Simulation summary

1. a-In–Ga–Zn–O with cation ratio In:Ga:Zn = 3:1:2, O atom (bonded to 2 In and 2 Zn at 1.96 to 2.21 Å), no defects, quench #1: HSE06 on r²SCAN geometries (remark: such values missed their lab check; a learned potential made the glass; the sign means little, as η is near 1) ¹⁷O quadrupole coupling C_Q (eQV_zz/h) 2.35 MHz
2. L12 ScGa₃ in Pm-3m, cell and coordinates from the r²SCAN meta-GGA: r2SCAN ρ₀λ product (constant mean free path approximation) 9.22 ×10⁻¹⁶ Ω m²
3. 5-coordinated surface site of ScF₃ (100), reaction Sc(NMe2)* + 2 F* → Sc vacancy + ScF2(NMe2)(g) at a top Sc atom (originally bonded to 5 F), in-plane supercell area: 1.62 nm2: rev-vdW-DF2//r²SCAN+rVV10 (remark: not checked against measurements; a state may be metastable; the vacancy's form may be peculiar to r2SCAN+rVV10) E_des(etch product) 5.05 eV
4. CaTiO₃ (perovskite, 8 f.u. cell, 6 Zr in place of Ti), single SQS, relaxed to zero stress: HSE06 on r²SCAN+rVV10 geometries (remark: not checked against measurements) E_form from 0.25 perovskite-type CaTiO₃ and 0.75 perovskite-type CaZrO₃ 55.8 meV per formula unit